formula  symmetry  system  functional  result
Hf2Sn  I4/mcm  (101) surface, 12.9 Å film  DFT-r2SCAN  average distance from each atom to its closest neighbor 2.890 Å; extent of the slab's atomic coordinates along the surface normal 11.62 Å; smallest interatomic separation 2.829 Å
W2RuSe4  P-1  (100) surface, 13.1 Å film  DFT-HSE06  average distance from each atom to its closest neighbor 2.497 Å; extent of the slab's atomic coordinates along the surface normal 11.66 Å; smallest interatomic separation 2.471 Å
InAl3PAs3  R3m  (11-20) surface, 4.1 Å film  DFT-HSE06  average distance from each atom to its closest neighbor 2.386 Å; extent of the slab's atomic coordinates along the surface normal 2.570 Å; smallest interatomic separation 2.326 Å
RuTiSi  No. 62  (100) facet, 12.1 Å slab  DFT-r2SCAN  average distance from each atom to its closest neighbor 2.443 Å; extent of the slab's atomic coordinates along the surface normal 12.16 Å; smallest interatomic separation 2.340 Å
Ta2CN  No. 187  (11-20) facet, 5.9 Å slab  DFT-r2SCAN  average distance from each atom to its closest neighbor 2.089 Å; extent of the slab's atomic coordinates along the surface normal 4.317 Å; smallest interatomic separation 2.011 Å
Ga5CuCo4  No. 123  (110) facet, 4.0 Å slab  DFT-r2SCAN  average distance from each atom to its closest neighbor 2.488 Å; extent of the slab's atomic coordinates along the surface normal 2.467 Å; smallest interatomic separation 2.451 Å
CuPt5  No. 12  (110) facet, 10.7 Å slab  DFT-r2SCAN  average distance from each atom to its closest neighbor 2.635 Å; extent of the slab's atomic coordinates along the surface normal 9.521 Å; smallest interatomic separation 2.595 Å
MoFe2  No. 194  (10-10) facet, 8.0 Å slab  DFT-PBEsol  average distance from each atom to its closest neighbor 2.379 Å; extent of the slab's atomic coordinates along the surface normal 6.920 Å; smallest interatomic separation 2.186 Å
Zn2RbCsP2  No. 164  (11-20) facet, 10.2 Å slab  DFT-HSE06  average distance from each atom to its closest neighbor 2.672 Å; extent of the slab's atomic coordinates along the surface normal 9.651 Å; smallest interatomic separation 2.206 Å
Zn2HgMgTe4  No. 156  (11-20) facet, 8.8 Å slab  DFT-HSE06  average distance from each atom to its closest neighbor 2.657 Å; extent of the slab's atomic coordinates along the surface normal 7.421 Å; smallest interatomic separation 2.583 Å
LaBr2  No. 160  ultrathin sheet, 2 ML  rev-vdW-DF2  average distance from each atom to its closest neighbor 3.042 Å; thickness t measured between outermost atomic centres 10.78 Å; mean layer spacing 6.926 Å
Pd2LaBaSb2  No. 164  (11-20) facet, 6.8 Å slab  DFT-r2SCAN  average distance from each atom to its closest neighbor 2.873 Å; extent of the slab's atomic coordinates along the surface normal 4.950 Å; smallest interatomic separation 2.626 Å